First-principles data

Q: What does r2SCAN+rVV10 give for polar orthorhombic (Pca21) Hf0.5Zr0.5O2 (-3% biaxial strain relative to the polar phase's (111) plane, lowest-energy orientation for this phase, one Hf16Zr16O64 SQS cell)?
A: The effective coordination number (ECN) of Hf is 6.7, the mean bond length around Hf is 2.110 Å, the effective coordination number (ECN) of Zr is 6.8, the mean bond length around Zr is 2.123 Å, the effective coordination number (ECN) of O is 3.4 and the mean bond length around O is 2.115 Å.

Q: What does r2SCAN+rVV10 give for the non-polar Pbcn phase of HfO2 (epitaxially strained to the (001) plane of the polar phase at +1% biaxial strain, in its own lowest-energy orientation)?
A: The effective coordination number (ECN) of Hf is 5.9, the mean bond length around Hf is 2.100 Å, the effective coordination number (ECN) of O is 3.0 and the mean bond length around O is 2.100 Å.